{"formula": "InAlAsSb", "sg": "Pmm2", "xc": "r2SCAN0", "remark": "doubtful: it includes the strain energy of another functional's geometry", "relative energy vs. Pm ordering [meV per atom]": -6.385}
{"formula": "Ge4Se3S", "sg": "Cmc21", "xc": "DFT (r2SCAN)", "remark": "doubtful: it includes the strain energy of another functional's geometry", "relative energy vs. Pm ordering [meV per atom]": -0.786}
{"formula": "W2NbCN2", "sg": "Cm", "case": "Cm order with 44% unlike pairs", "xc": "PET-OMat-S (machine-learned potential)", "relative energy vs. Pm ordering [meV per atom]": -4.958}
{"formula": "CaPbZrTiO6", "sg": "Amm2", "xc": "DFT (PBEsol)", "relative energy vs. Pm ordering [meV per atom]": -7.005}
{"formula": "PtPdGeSi", "sg": "Cc", "xc": "DFT (r2SCAN)", "remark": "doubtful: it includes the strain energy of another functional's geometry", "relative energy vs. Pm ordering [meV per atom]": -11.91}
{"formula": "Ta2NbCN2", "sg": "Cm", "case": "ordered Cm structure with 67% unlike-atom pairs", "xc": "DFT (r2SCAN)", "remark": "doubtful: it includes the strain energy of another functional's geometry", "relative energy vs. Pm ordering [meV per atom]": 5.013}
{"formula": "GaAl3N4", "sg": "Cc", "xc": "hybrid DFT (HSE06)", "remark": "doubtful: it includes the strain energy of another functional's geometry", "relative energy vs. Pm ordering [meV per atom]": -0.395}
{"formula": "In2GaAlSb4", "sg": "Fmm2", "xc": "HSEsol", "remark": "doubtful: it includes the strain energy of another functional's geometry", "relative energy vs. Pm ordering [meV per atom]": -0.748}
{"formula": "Sn4SSe3", "sg": "Cc", "xc": "optB88-vdW", "remark": "doubtful: it includes the strain energy of another functional's geometry", "relative energy vs. Pm ordering [meV per atom]": -0.661}
{"formula": "MgZnO2", "sg": "Cm", "case": "P3m1 ordered phase", "xc": "DFT (LDA)", "relative energy vs. Pm ordering [meV per atom]": -2.427}
{"formula": "Mg4SSe3", "sg": "Cm", "case": "Cm order with 42% unlike pairs", "xc": "DFT (PBE)", "remark": "doubtful: it includes the strain energy of another functional's geometry", "relative energy vs. Pm ordering [meV per atom]": 0.989}
{"formula": "AlInGa2P3As", "sg": "Ima2", "xc": "rSCAN", "remark": "doubtful: it includes the strain energy of another functional's geometry", "relative energy vs. Pm ordering [meV per atom]": -6.561}